* a-In–Ga–Zn–O with cation ratio In:Ga:Zn = 4:2:3, Zn atom (bonded to 5 O at 1.94 to 2.17 Å), defect-free, quenched sample 5: LAK on r2SCAN geometries (remark: such values missed their lab check; a learned potential made the glass) quadrupole coupling C_Q of ⁶⁷Zn -9.6 MHz
* a-In–Ga–Zn–O with cation ratio In:Ga:Zn = 2:2:1, In atom (bonded to 6 O at 2.07 to 2.34 Å), defect-free, quenched sample 1: r2SCAN with semicore states (remark: such values missed their lab check, which had only other elements; a learned potential made the glass; the sign means little, as η is near 1) quadrupole coupling C_Q of ¹¹⁵In -179 MHz